Computed values

According to r²SCAN with HSE06 band edges, a Ga-on-Pr antisite in cuspidine-type Pr4Ga2O9 (site 4e at 0.17 0.62 0.57, in the growth that favours it most) has a ΔE_f(q = +1) with the Fermi energy at the VBM of 0.93 eV.
At the r²SCAN with HSE06 band edges level, K on Ba's site in Ba2YTaO6 (Fm-3m) (in the growth that favours it most) (remark: The perfect crystal gains by a distortion that a defect or a carrier set off in another calculation, so it is probably unstable at 0 K, and these numbers are for the undistorted form) shows a ΔE_f(q = +1) with the Fermi energy at the VBM of 0.84 eV.
At the r²SCAN with HSE06 band edges level, an O self-interstitial in orthorhombic AgNb3O8 (Ibam, #72) (in equilibrium with the phases into which the crystal would decompose) (remark: further charges may be stable) shows a ΔE_f(q = +1) with the Fermi energy at the VBM of 1.02 eV.
At the r²SCAN with HSE06 band edges level, C on O's site in α-ZnP2O6 (C2/c) (site 8f at 0.15 0.26 0.19, in the growth that favours it most) shows a ΔE_f(q = +4) with the Fermi energy at the VBM of -2.99 eV, a ΔE_f(q = +3) with the Fermi energy at the VBM of -1.46 eV and a ΔE_f(q = +2) with the Fermi energy at the VBM of -0.48 eV.
At the r²SCAN with HSE06 band edges level, a P-for-N substitution in triclinic NaLiB2N2H10 (P-1, #2) (site 2i at 0.11 0.76 0.14, in equilibrium with the phases into which the crystal would decompose) shows a ΔE_f(q = 0) with the Fermi energy at the VBM of 0.48 eV.
According to r²SCAN with HSE06 band edges, a Pb-on-Zr antisite in monoclinic PZT 80/20 (Cm, #8) (site 2a at 0.45 0 0.11, in the growth that favours it most) has a ΔE_f(q = 0) with the Fermi energy at the VBM of 0.76 eV.
At the r²SCAN with HSE06 band edges level, Sb on Ge's site in GeAt4O12 (P-1) (in equilibrium with the phases into which the crystal would decompose) (remark: further charges may be stable) shows a ΔE_f(q = +1) with the Fermi energy at the VBM of -2.21 eV.
At the r²SCAN with HSE06 band edges level, a W-for-Sb substitution in trigonal BiSnSbO6 (P312, #149) (in the growth that favours it most) (remark: further charges may be stable) shows a ΔE_f(q = +1) with the Fermi energy at the VBM of -1.24 eV and a ΔE_f(q = -1) with the Fermi energy at the VBM of 4.78 eV.